formula & symmetry & system & theory & result \\
\hline
La$_{2}$ScGaO$_{6}$ & P$\bar{6}$m2, #187 & - & SevenNet-0 (machine-learned potential) & frequency of the lowest Γ-point optical mode (negative values denote imaginary frequencies) 77.73 cm^-1 \\
carbon (C) & - & two-dimensional (2D) nanosheet, uniaxial ε = +3% along the shortest lattice translation & PBE & frequency of the lowest Γ-point optical mode (negative values denote imaginary frequencies) 870.4 cm^-1 \\
wurtzite indium(III) antimonide & - & biaxial ε$_{∥}$ = -0.5%, (0001) plane & PET-OMAD-S+D3(BJ) (machine-learned potential) & frequency of the lowest Γ-point optical mode (negative values denote imaginary frequencies) 28.89 cm^-1 \\
AlBN$_{2}$ & P3m1, #156 & at 2 gigapascals & LDA & frequency of the lowest Γ-point optical mode (negative values denote imaginary frequencies) 306.0 cm^-1; ⟨ε$_{∞}$⟩ 4.833 \\
AlB2-type titanium diboride & P6/mmm, #191 & - & PBE & frequency of the lowest Γ-point optical mode (negative values denote imaginary frequencies) 510.0 cm^-1 \\
CuPt-ordered InP$_{0.5}$As$_{0.5}$ & - & ε_[0001] = -0.5%, uniaxial & GFN1-xTB (tight binding) & frequency of the lowest Γ-point optical mode (negative values denote imaginary frequencies) 27.79 cm^-1 \\
TiSiC$_{2}$ & R3m, #160 & +1.6% strain along [0001], no Poisson relaxation & r²SCAN+D3(BJ)-ATM & frequency of the lowest Γ-point optical mode (negative values denote imaginary frequencies) 178.5 cm^-1 \\
SrAl$_{2}$SnO$_{6}$ & P4/mmm, #123 & - & rigid-ion Morse (force field) & frequency of the lowest Γ-point optical mode (negative values denote imaginary frequencies) -139.7 cm^-1 \\